First-principles data

When Sc2InN3 (#10) is calculated with r2SCAN, the unit cell dimension a is 5.585 Å, the unit cell dimension b is 3.221 Å and the length of lattice vector c is 7.879 Å.
We ran r2SCAN on a Ge(Ga) center in Ag6ZnGa (#123) (1 out of 4) and found that its density of states within about 0.4 eV of the Fermi energy is 0.293 states/eV per atom.
When Cu3Si2 (#166) is calculated with HSE06, the density of states within about 0.4 eV of the Fermi energy is 0.230 states/eV per atom.
We ran r²SCAN+rVV10 on CrGaAl2 (I4/mmm) and found that its density of states within about 0.4 eV of the Fermi energy is 0.267 states/eV per atom and its maximum local spin moment is 2.795 μB.